DFT results

Q: What does SevenNet-0 (machine-learned potential) give for CuAl2-type Cr<sub>2</sub>B (ε = +2% along [001], all other strain components zero)?
A: The elastic strain energy is 4.544 meV per atom and the uniaxial stress (+ tensile, − compressive) is 7.473 GPa.

Q: What does r2SCAN+rVV10 give for Hf<sub>2</sub>SnSe<sub>6</sub> (C2/m, #12) (+5.4% [010]/[100] shear strain)?
A: The elastic strain energy is 5.231 meV per atom and the shear stress τ is 1.178 GPa.

Q: What does PBEsol give for Ag<sub>3</sub>AuCd<sub>2</sub>O<sub>8</sub> (P-1, #2) (under biaxial strain of -1.2% in the (010) plane)?
A: The elastic strain energy is 2.181 meV per atom and the average in-plane normal stress (+ tensile, − compressive) is -2.206 GPa.

Task: estimate the SOGGA result for CdHg2ZnTe4 (I-4) (+0.8% biaxial strain in the (001) plane).
Answer: elastic strain energy 0.530 meV per atom and average in-plane normal stress (+ tensile, − compressive) 0.353 GPa